Calculated properties

MnGaNbO6 (P42nm) by r2SCAN+U shifted to the HSE06 gap -> refractive index in the long-wavelength limit 2.41, high-frequency dielectric constant 5.79, refractive index at a wavelength of 589 nm 2.54, long-wavelength refractive-index anisotropy 0.137, birefringence at a wavelength of 589 nm 0.140, direct absorption onset at α = 1 μm⁻¹ 3.28 eV
AgMnScCl6 (P-31c) by r2SCAN+U shifted to the HSE06 gap -> refractive index in the long-wavelength limit 1.87, high-frequency dielectric constant 3.51, refractive index at a wavelength of 589 nm 1.92, long-wavelength refractive-index anisotropy 0.014, birefringence at a wavelength of 589 nm 0.013, Abbe number V_d 27
K5TlF6 (C2/m) by r2SCAN shifted to the HSE06 gap -> refractive index in the long-wavelength limit 1.52, high-frequency dielectric constant 2.32, refractive index at a wavelength of 589 nm 1.54, long-wavelength refractive-index anisotropy 0.000, birefringence at a wavelength of 589 nm 0.001, Abbe number V_d 43
sodium hemiphosphate (P21/c) by r2SCAN shifted to the HSE06 gap -> refractive index in the long-wavelength limit 1.48, high-frequency dielectric constant 2.20, refractive index at a wavelength of 589 nm 1.49, long-wavelength refractive-index anisotropy 0.051, birefringence at a wavelength of 589 nm 0.052, Abbe number V_d 88
Ca2AlF8 (C2/m) by r2SCAN shifted to the HSE06 gap -> refractive index in the long-wavelength limit 1.73, high-frequency dielectric constant 3.01, refractive index at a wavelength of 589 nm 2.50, long-wavelength refractive-index anisotropy 0.734, birefringence at a wavelength of 589 nm 1.987, direct absorption onset at α = 1 μm⁻¹ 1.94 eV
Li2Mn3O7 (P-1) by r2SCAN+U shifted to the HSE06 gap -> refractive index in the long-wavelength limit 2.26, high-frequency dielectric constant 5.11, refractive index at a wavelength of 589 nm 2.36, long-wavelength refractive-index anisotropy 0.303, birefringence at a wavelength of 589 nm 0.348, Abbe number V_d 16
Y3Mg2Sb3O14 (R-3m) by r2SCAN shifted to the HSE06 gap -> refractive index in the long-wavelength limit 1.89, high-frequency dielectric constant 3.56, refractive index at a wavelength of 589 nm 1.92, long-wavelength refractive-index anisotropy 0.014, birefringence at a wavelength of 589 nm 0.015, Abbe number V_d 45
NiMnSc2O6 (P21/c) by r2SCAN+U shifted to the HSE06 gap -> refractive index in the long-wavelength limit 2.34, high-frequency dielectric constant 5.47, refractive index at a wavelength of 589 nm 2.46, long-wavelength refractive-index anisotropy 0.075, birefringence at a wavelength of 589 nm 0.089, Abbe number V_d 13
BaNiSc2S4 (Cmcm) by r2SCAN shifted to the HSE06 gap -> refractive index in the long-wavelength limit 3.26, high-frequency dielectric constant 10.6, refractive index at a wavelength of 589 nm 3.81, long-wavelength refractive-index anisotropy 0.396, birefringence at a wavelength of 589 nm 1.712, direct absorption onset at α = 1 μm⁻¹ 0.88 eV
Tl2PbThSe4 (P2/m) by r2SCAN shifted to the HSE06 gap with spin–orbit coupling -> refractive index in the long-wavelength limit 3.11, high-frequency dielectric constant 9.68, refractive index at a wavelength of 589 nm 3.71, long-wavelength refractive-index anisotropy 0.062, birefringence at a wavelength of 589 nm 0.143, direct absorption onset at α = 1 μm⁻¹ 1.65 eV
AcFe3(BO3)4 (R32) by r2SCAN+U shifted to the HSE06 gap -> refractive index in the long-wavelength limit 1.93, high-frequency dielectric constant 3.72, refractive index at a wavelength of 589 nm 1.98, long-wavelength refractive-index anisotropy 0.083, birefringence at a wavelength of 589 nm 0.093, Abbe number V_d 22
PbMn2Br6 (C2/m) by r2SCAN+U+rVV10 shifted to the HSE06 gap -> refractive index in the long-wavelength limit 2.04, high-frequency dielectric constant 4.16, refractive index at a wavelength of 589 nm 2.11, long-wavelength refractive-index anisotropy 0.109, birefringence at a wavelength of 589 nm 0.127, Abbe number V_d 21
MgNi4CoO8 (P-1) by r2SCAN+U shifted to the HSE06 gap -> refractive index in the long-wavelength limit 2.41, high-frequency dielectric constant 5.81, refractive index at a wavelength of 589 nm 2.65, long-wavelength refractive-index anisotropy 0.280, birefringence at a wavelength of 589 nm 0.382, direct absorption onset at α = 1 μm⁻¹ 2.57 eV
K4CaMn3F12 (Im-3m) by r2SCAN+U shifted to the HSE06 gap -> refractive index in the long-wavelength limit 1.45, high-frequency dielectric constant 2.11, refractive index at a wavelength of 589 nm 1.46, Abbe number V_d 79, direct absorption onset at α = 1 μm⁻¹ 6.51 eV, calculated energy difference ΔE (absorption onset minus band gap) 1.58 eV
Rb2KNaI4 (P2/m) by r2SCAN shifted to the HSE06 gap with spin–orbit coupling -> refractive index in the long-wavelength limit 1.74, high-frequency dielectric constant 3.03, refractive index at a wavelength of 589 nm 1.78, long-wavelength refractive-index anisotropy 0.004, birefringence at a wavelength of 589 nm 0.004, Abbe number V_d 25
IrSbSe (Pca21) by r2SCAN shifted to the HSE06 gap -> refractive index in the long-wavelength limit 3.78, high-frequency dielectric constant 14.3, refractive index at a wavelength of 589 nm 4.67, long-wavelength refractive-index anisotropy 0.012, birefringence at a wavelength of 589 nm 0.097, direct absorption onset at α = 1 μm⁻¹ 2.03 eV